Q: What does ωB97M-V/SMD//B3LYP-D4 give for the first reaction intermediate formed when the H2PO4⁻ ion cleaves the Si-O bond of Si(OSiH3)(OH)2-OH (a model cluster for SiO2) in aqueous solution (3 further explicit waters, etchant at 1 mol/L, associative path; at this point: adduct)?
A: The Si-O Wiberg bond order (bond to the leaving group) is 0.66, the intrinsic atomic orbital charge on the central Si is 1.86 e and the intrinsic atomic orbital charge on the leaving O is -0.87 e.

Task: estimate the ωB97M-V/SMD//B3LYP-D4 result for the second transition state in the aqueous cleavage of the Si-O bond of Si(CH3)(OH)2-OH (a cluster model of a low-k organosilicate) by water (helped by H3PO4) (3 further explicit waters, etchant at 1 mol/L, associative path; at this point: Si-O breaks and 2 H transfers).
Answer: Si-O Wiberg bond order (bond to the leaving group) 0.32, intrinsic atomic orbital charge on the central Si 1.78 e and intrinsic atomic orbital charge on the leaving O -0.71 e